r²SCAN+rVV10 gives diffusion of the interstitial C along the coincidence interface of Al3Sc(111) with two sheets of graphene (surface cell ratio 3:16, relative rotation 30°, residual graphene strain 1.8% / 1.8%) (remark: the same calculation in r2SCAN missed its lab check; an idealized interface) a ΔE_seg (reference: same defect in bulk Al₃Sc, negative = segregation favored) of -0.64 eV.
DFT (PBEsol) gives diffusion of the pair of substitutional Ta and a vacancy on Al sites along the Σ5 (310)[001] symmetric tilt grain boundary in L12 Al3Sc (remark: not checked against measurements) a ΔE_seg (reference: same defect in bulk Al₃Sc, negative = segregation favored) of -2.43 eV.
DFT (PBEsol) predicts that diffusion of the pair of substitutional S and a vacancy on Al sites along the coincidence interface of Al3Sc(111) with Ti-terminated TiN(111) (1:4 surface unit cells, twist angle 0°, in-plane strain in TiN of -3.4% and -3.4%) (remark: the same calculation in r2SCAN missed its lab check; an idealized interface) has a ΔE_seg (reference: same defect in bulk Al₃Sc, negative = segregation favored) of -0.47 eV.
DFT (PBEsol) gives diffusion of the pair of substitutional S and a vacancy on Al sites along the coincidence interface of Al3Sc(111) with Si-terminated 3C-SiC(111) (matched at 4:13 surface cells, rotated by 13.9°, SiC strained by 4.1% and 4.1%) (remark: the same calculation in r2SCAN missed its lab check; an idealized interface) a ΔE_seg (reference: same defect in bulk Al₃Sc, negative = segregation favored) of -1.75 eV.